crystal; space group; system; method; remark; isotropic hyperfine constant a of iron-57 [MHz]; anisotropic ⁵⁷Fe hyperfine coupling constant b (A∥ = a + 2b) [MHz]
GaN; -; interstitial iron, charge +3, spin 5/2, about C3v symmetry, nucleus: Fe with 3 N at 1.94 Å and 6 Ga at 2.43 to 2.54 Å, part of the defect and with the most spin; DD-PBE0 on HSE06 geometries; "transition-metal guests' couplings missed their lab check; the orbital term is left out, and may be large"; -13.1; -0.49
monoclinic HfO₂; P2₁/c, monoclinic; iron substituting for hafnium, charge +2, spin 3, about C1 symmetry, nucleus: Fe with 6 O at 1.80 to 2.21 Å, part of the defect and with the most spin; DD-PBE0 on HSE06 geometries; "transition-metal guests' couplings missed their lab check; a lower, rearranged state exists; the orbital term is left out, and may be large"; -9.06; 2.26
anatase TiO2; I41/amd; Fe on Ti's site, charge +1, spin 3/2, about D2d symmetry, nucleus: Fe with 6 O at 1.85 to 1.86 Å, part of the defect and with the most spin; r2SCAN on HSE06 geometries; "transition-metal guests' couplings missed their lab check; a lower, rearranged state exists; the orbital term is left out, and may be large"; -12.6; 0.01